Computed values

1. MgIn2SiN4 in I-42m: DFT-r2SCAN density 5.43 g/cm³, energy above competing phases 61 meV/atom, cohesive energy 4.46 eV/atom
2. tetragonal Al4 Sc1 V2 in #139: DFT-r2SCAN density 3.73 g/cm³, cohesive energy 4.41 eV/atom, states at Fermi level 0.36 per eV per atom
3. stillwellite-type PrGeBO5 in P31: DFT-HSE06 density 5.29 g/cm³, energy above competing phases -19 meV/atom
4. cubic Cu2 O1 in #224: r2SCAN+rVV10 density 6.28 g/cm³, cohesive energy 4.19 eV/atom; vs lab value: density 6.1 g/cm³ (Cu2 O1 type, 293 K, X-ray density), cohesive energy 3.7721 eV per atom (0 K)
5. SrCu2GeSe4 in Ama2: DFT-r2SCAN density 5.24 g/cm³, energy above competing phases 12 meV/atom, cohesive energy 3.76 eV/atom; vs lab value: density 5.279 g/cm³ (orthorhombic, single crystal, from X-ray cell)
6. orthorhombic Be1 O2 Zn1 in #33: DFT-r2SCAN density 4.91 g/cm³, energy above competing phases 27 meV/atom, cohesive energy 5.02 eV/atom
7. hexagonal Rb2 Te2 in #189: r2SCAN+rVV10 density 3.79 g/cm³, energy above competing phases 31 meV/atom, cohesive energy 2.67 eV/atom
8. monoclinic Ca7 Ni1 Sc16 Se32 in #12: HSEsol density 4.38 g/cm³, energy above competing phases 26 meV/atom
9. monoclinic O2 Sc5 in #15: DFT-r2SCAN density 3.64 g/cm³, energy above competing phases 47 meV/atom, cohesive energy 5.48 eV/atom, states at Fermi level 0.17 per eV per atom
10. hexagonal Ge3 La5 in #193: DFT-r2SCAN density 6.17 g/cm³, energy above competing phases 39 meV/atom, cohesive energy 4.73 eV/atom, states at Fermi level 0.68 per eV per atom
11. wolframite-type MgWO₄: DFT-r2SCAN density 6.89 g/cm³, energy above competing phases -99 meV/atom, cohesive energy 6.16 eV/atom; vs lab value: density 6841 kg/m³
12. orthorhombic Co1 Ru1 in #51: DFT-r2SCAN density 10.95 g/cm³, energy above competing phases 183 meV/atom, cohesive energy 5.33 eV/atom, states at Fermi level 0.98 per eV per atom
13. tetragonal Hf4 N5 in #87: r2SCAN+rVV10 density 11.62 g/cm³, cohesive energy 7.56 eV/atom, states at Fermi level 0.16 per eV per atom
14. monoclinic Fe1 N48 W7 Zr24 in #8: DFT-r2SCAN density 7.02 g/cm³, cohesive energy 6.71 eV/atom
15. cubic Si3 U1 in #221: DFT-r2SCAN density 8.20 g/cm³, energy above competing phases 13 meV/atom, states at Fermi level 0.46 per eV per atom; vs lab value: density 8.15 g/cm³ (cubic, theoretical density)
16. hexagonal In1 Te1 in #194: r2SCAN+rVV10 density 5.60 g/cm³, energy above competing phases -40 meV/atom, cohesive energy 3.01 eV/atom; vs lab value: In1 Te1 (tetragonal, I4/mcm): density 6.29 g/cm³
17. Sr3AlAs3 in Cmce: DFT-r2SCAN density 4.24 g/cm³, energy above competing phases -42 meV/atom, cohesive energy 3.79 eV/atom; vs lab value: Sr3AlAs3 (orthorhombic): density 4.29 g/cm³ (200 K, from X-ray cell)
18. orthorhombic Cd1 S3 Zn2 in #36: r2SCAN+rVV10 density 4.46 g/cm³, energy above competing phases 4 meV/atom, cohesive energy 3.23 eV/atom
19. cubic Mn2 Se4 Zn1 in #227: r2SCANh density 5.35 g/cm³, energy above competing phases 81 meV/atom
20. orthorhombic Co1 Gd1 Sn2 in #63: DFT-r2SCAN density 8.95 g/cm³, energy above competing phases 77 meV/atom, cohesive energy 4.20 eV/atom, states at Fermi level 0.35 per eV per atom
21. triclinic Be7 Mg8 Sn1 Te16 in #1, no spin: HSEsol density 4.50 g/cm³
22. hexagonal Gd2 In1 in #194: DFT-r2SCAN density 8.23 g/cm³, energy above competing phases -22 meV/atom, cohesive energy 3.96 eV/atom, states at Fermi level 0.85 per eV per atom
23. rhombohedral Te3 Zr2 in #148: DFT-r2SCAN density 6.50 g/cm³, energy above competing phases 8 meV/atom, cohesive energy 4.71 eV/atom, states at Fermi level 0.45 per eV per atom
24. Mo2Co3Si in P63/mmc: DFT-PBEsol density 9.38 g/cm³, energy above competing phases -37 meV/atom, states at Fermi level 1.19 per eV per atom
25. monoclinic In3 Pt7 in #12: DFT-r2SCAN density 17.21 g/cm³, energy above competing phases 38 meV/atom, cohesive energy 5.14 eV/atom, states at Fermi level 0.51 per eV per atom
26. 1T-ZrTe₂ in #164: r2SCAN+D4 density 6.08 g/cm³, energy above competing phases -78 meV/atom, states at Fermi level 0.17 per eV per atom; vs lab value: density 6.38 g/cm³
27. orthorhombic Mg2 Se4 Sn1 in #62: DFT-r2SCAN density 4.52 g/cm³, energy above competing phases 5 meV/atom, cohesive energy 3.42 eV/atom
28. tetragonal Nb5 Te2 in #139: rev-vdW-DF2 density 8.15 g/cm³, energy above competing phases 21 meV/atom, states at Fermi level 0.96 per eV per atom
29. rhombohedral Ge1 S3 Y4 in #166: DFT-r2SCAN density 4.86 g/cm³, energy above competing phases 61 meV/atom, cohesive energy 5.63 eV/atom, states at Fermi level 0.26 per eV per atom
30. rhombohedral Bi2 Sn1 Te4 in #166: r2SCAN+rVV10 density 7.19 g/cm³, energy above competing phases 8 meV/atom, cohesive energy 2.93 eV/atom; vs lab value: density 7.49 g/cm³ (trigonal, calculated from lattice parameters)
31. cubic B1 Ir6 Th2 in #225: DFT-r2SCAN density 18.24 g/cm³, energy above competing phases -22 meV/atom, cohesive energy 7.54 eV/atom, states at Fermi level 0.59 per eV per atom
32. monoclinic Ag2 Cd1 S1 Se3 Si1 in #7: r2SCAN+rVV10 density 5.32 g/cm³, energy above competing phases 21 meV/atom, cohesive energy 3.42 eV/atom